Computed values

formula, method, remark, result
Pnma PtGe(101) on F4̄3m CuCl(110), r2SCAN+rVV10, this method failed a lab check: work of separation, work of interfacial separation 0.879 J/m^2
P4/nmm LaOBr(001) on F4̄3m GaAs(110), r2SCAN+rVV10, -, work of interfacial separation 0.171 J/m^2; shortest interatomic distance across the interface 3.47 Å; interface dipole potential -0.0341 eV